DFT results

r2SCAN predicts that the recoil ejection of SiF(OH) from the surface of α-quartz SiO2(0001) with 9.7 geminal silanols per nm², then modified (added HF: 0.7 per nm²) (kick along the outward normal to the group SiF(OH) as a whole, which has 2 Si-O bonds to the surface and whose Si lies 3.17 Å below the highest atom, 1.44 nm² cell at 0 K) has a mean partial charge from Bader analysis on the oxygen attached to it before momentum transfer of -1.62 e. r2SCAN gives the recoil ejection of HfCl from the surface of amorphous HfO2 surface with 6.7 nm⁻² OH, modified by OH→Cl replacement at 6.7 nm⁻² (kick along the outward normal to the group HfCl as a whole, which has 2 Hf-O and 3 Hf-Cl bonds to the surface and whose Hf lies 2.37 Å below the highest atom, 1.19 nm² cell at 0 K) (remark: a learned potential made the glass) a mean partial charge from Bader analysis on the oxygen attached to it before momentum transfer of -1.21 e.